First-principles data

According to DFT (r2SCAN), a dilute Mg solute in D022 TiAl3 (remark: it replaces Ti; with a chemical potential of -1.72 eV for the replaced atom) has an enthalpy of solution from the pure element of 0.44 eV. According to DFT (r2SCAN), a dilute Bi solute in ZrCoGa [P-62m] (remark: it replaces Ga; with a chemical potential of -0.96 eV for the replaced atom) has an enthalpy of solution from the pure element of 0.15 eV. At the DFT (r2SCAN) level, a dilute Al solute in orthorhombic Co2Si [Pnma] (remark: it replaces Si; with a chemical potential of -0.96 eV for the replaced atom) shows an enthalpy of solution from the pure element of -0.39 eV. At the DFT (r2SCAN) level, a dilute Cu solute in B1 TaC (remark: it replaces Ta; with a chemical potential of -1.38 eV for the replaced atom) shows an enthalpy of solution from the pure element of 2.43 eV. At the DFT (r2SCAN) level, a dilute B solute on Ge's site in HfMn6Ge6 [P6/mmm] (remark: with a chemical potential of 0.0 eV for the replaced atom) shows an enthalpy of solution from the pure element of 1.08 eV. At the DFT (r2SCAN) level, a dilute Sn solute in cubic Ti4Ni2O [Fd-3m] (remark: it replaces Ni; with a chemical potential of -0.94 eV for the replaced atom) shows an enthalpy of solution from the pure element of -0.17 eV. At the DFT (r2SCAN) level, a dilute F-on-P substitution in tetragonal Pt5InP [P4/mmm] (remark: with a chemical potential of -1.84 eV for the replaced atom) shows an enthalpy of solution from the pure element of 1.15 eV. At the r2SCAN+rVV10 level, a dilute Si solute in insizwaite (PtBi2) (remark: it replaces Bi; with a chemical potential of -0.26 eV for the replaced atom) shows an enthalpy of solution from the pure element of 0.13 eV. At the DFT (r2SCAN) level, a dilute W solute in hexagonal MoRu7 [P-6m2] (remark: it replaces Mo; with a chemical potential of -0.29 eV for the replaced atom) shows an enthalpy of solution from the pure element of -0.31 eV. According to DFT (r2SCAN), a dilute Te solute in hexagonal HfB2 (remark: it replaces Hf; with a chemical potential of -3.21 eV for the replaced atom) has an enthalpy of solution from the pure element of 6.37 eV. According to DFT (r2SCAN), a dilute Ge solute in B2 CoAl [Pm-3m] (remark: it replaces Al; with a chemical potential of -1.07 eV for the replaced atom) has an enthalpy of solution from the pure element of -0.01 eV. According to DFT (r2SCAN), a dilute Co solute in Ta3AlC2 MAX phase (remark: it replaces Al; with a chemical potential of -0.37 eV for the replaced atom) has an enthalpy of solution from the pure element of 1.07 eV. According to DFT (r2SCAN), a dilute P solute in Zr6Co16Si7 G phase (remark: it replaces Si; with a chemical potential of -1.77 eV for the replaced atom) has an enthalpy of solution from the pure element of -2.10 eV. At the DFT (r2SCAN) level, a dilute Ba-on-Ti substitution in orthorhombic Ti4BN2 [Cmcm] (remark: with a chemical potential of -0.37 eV for the replaced atom) shows an enthalpy of solution from the pure element of 7.07 eV. At the DFT (r2SCAN) level, a dilute Ru solute in eta2-CuAl (remark: it replaces Cu; with a chemical potential of -0.32 eV for the replaced atom) shows an enthalpy of solution from the pure element of -1.35 eV. At the DFT (r2SCAN) level, a dilute Al solute in cubic LiMg2Ga [Fm-3m] (remark: it replaces Ga; with a chemical potential of -0.6 eV for the replaced atom) shows an enthalpy of solution from the pure element of -0.07 eV. According to DFT (r2SCAN), a dilute F solute on O's site in Sr2CuMnO3S [P4/nmm] (remark: with a chemical potential of -2.58 eV for the replaced atom) has an enthalpy of solution from the pure element of -4.31 eV. According to DFT (r2SCAN), a dilute V solute in D024 TiPd3 [P63/mmc] (remark: it replaces Ti; with a chemical potential of -2.16 eV for the replaced atom) has an enthalpy of solution from the pure element of -0.75 eV. According to DFT (r2SCAN), a dilute Y solute in Nb5Ge3 [I4/mcm] (remark: it replaces Nb; with a chemical potential of -0.75 eV for the replaced atom) has an enthalpy of solution from the pure element of -0.29 eV. According to DFT (r2SCAN), a dilute Co solute in fct FePt (remark: it replaces Fe; with a chemical potential of -0.43 eV for the replaced atom) has an enthalpy of solution from the pure element of -0.25 eV. At the DFT (r2SCAN) level, a dilute Cr solute in orthorhombic LaIrIn2 [Cmcm] (remark: it replaces In; with a chemical potential of -0.48 eV for the replaced atom) shows an enthalpy of solution from the pure element of 0.46 eV. According to DFT (r2SCAN), a dilute Pd solute in cubic La4Rh3 [I-43d] (remark: it replaces Rh; with a chemical potential of -1.44 eV for the replaced atom) has an enthalpy of solution from the pure element of -1.61 eV. According to DFT (r2SCAN), a dilute Mg solute in tetragonal FeNi3 [I4/mmm] (remark: it replaces Fe; with a chemical potential of -0.24 eV for the replaced atom) has an enthalpy of solution from the pure element of 0.25 eV. According to DFT (r2SCAN), a dilute La solute in tetragonal Ta2Si [I4/mcm] (remark: it replaces Ta; with a chemical potential of -0.15 eV for the replaced atom) has an enthalpy of solution from the pure element of 3.22 eV. According to DFT (r2SCAN), a dilute B-on-Ge substitution in tetragonal V5Ge3 [I4/mcm] (remark: with a chemical potential of -0.61 eV for the replaced atom) has an enthalpy of solution from the pure element of -0.81 eV. At the DFT (r2SCAN) level, a dilute Sn solute in Co2FeAl [Fm-3m] (remark: it replaces Al; with a chemical potential of -1.12 eV for the replaced atom) shows an enthalpy of solution from the pure element of 0.38 eV. According to DFT (r2SCAN), a dilute Si solute in orthorhombic YFe2Al10 [Cmcm] (remark: it replaces Al; with a chemical potential of -0.11 eV for the replaced atom) has an enthalpy of solution from the pure element of -0.03 eV. According to DFT (r2SCAN), a dilute Cu solute in rock-salt YAs (remark: it replaces As; with a chemical potential of -3.63 eV for the replaced atom) has an enthalpy of solution from the pure element of 0.26 eV. According to DFT (r2SCAN), a dilute Al solute in B1 ScS (remark: it replaces S; with a chemical potential of -4.1 eV for the replaced atom) has an enthalpy of solution from the pure element of 0.09 eV. According to r2SCAN+rVV10, a dilute Cu solute in monoclinic HfTe3 [P21/m] (remark: it replaces Te; with a chemical potential of -0.03 eV for the replaced atom) has an enthalpy of solution from the pure element of 0.54 eV. At the DFT (r2SCAN) level, a dilute Sb solute in Ru2B3 [P63/mmc] (remark: it replaces B; with a chemical potential of -0.36 eV for the replaced atom) shows an enthalpy of solution from the pure element of 5.39 eV. According to DFT (r2SCAN), a dilute W solute in Mn [I-43m] (remark: it replaces Mn) has an enthalpy of solution from the pure element of 0.24 eV, a volume change ΔV of -4.5 Å³ per solute atom and a solute magnetic moment of 0.1 μ_B.